N$_2$H$_4$ adsorbate on a hydroxylated α-Al$_2$O$_3$(0001) surface with a bridging OH coverage of 15.3 per nm², coverage 0.73 per nm², intact | HSE06-D3//r2SCAN+rVV10 (remark: not checked against measurements) | adsorption energy (negative if bound) -0.68 eV
OH adsorbed on hydroxylated wurtzite ZnO(10-10), with 3.0 terminal OH, 3.0 bridging OH and 3.0 H2O per nm², coverage 0.75 per nm², intact | r2SCAN+rVV10 (remark: not checked against measurements; the gap nearly closes, so it's sensitive to the cell and method; at best metastable, as a reacted form is lower in r2SCAN+rVV10) | adsorption energy (negative if bound) -0.89 eV
aniline adsorbed on α-cristobalite SiO2(101) with 4.9 single silanols per nm², coverage 0.61 per nm², intact | HSE06-D3//r2SCAN+rVV10 (remark: the same calculation in r2SCAN+rVV10 missed its lab check) | adsorption energy (negative if bound) -0.91 eV
pyrrole adsorbed on bare Cu(111), coverage 1.14 per nm², intact | r2SCAN+rVV10 (remark: this method missed its lab check) | adsorption energy (negative if bound) -0.89 eV
SiCl$_3$N(CH$_3$)$_2$ surface species on tetragonal MoSi$_2$(110) with Mo and Si in the outermost layer | RPBE//rev-vdW-DF2 (remark: the same calculation in rev-vdW-DF2 missed its lab check) | adsorption energy (negative if bound) 0.16 eV | formation energy (against CH4(g), NH3(g), SiH4(g), HCl(g) and H2(g)) -0.03 eV
adsorbed MoOCl$_4$ on bare Co(0001), coverage 1.19 per nm², intact | rev-vdW-DF2 (remark: the same calculation in r2SCAN+rVV10 missed its lab check; at best metastable, as a reacted form is lower in r2SCAN+rVV10) | adsorption energy (negative if bound) -3.59 eV
BCl3 adsorbed on bare TiN(111), ending in Ti, coverage 1.08 per nm², intact | rev-vdW-DF2 (remark: the same calculation in r2SCAN+rVV10 missed its lab check; at best metastable, as a reacted form is lower in r2SCAN+rVV10) | adsorption energy (negative if bound) -2.93 eV
Ti(OiPr)4 adsorbed on amorphous HfO2 with 6.7 OH per nm², coverage 0.42 per nm², intact | ωB97M-V//r2SCAN+rVV10 (remark: not checked against measurements; one small patch, and a learned potential made the glass) | adsorption energy (negative if bound) -2.64 eV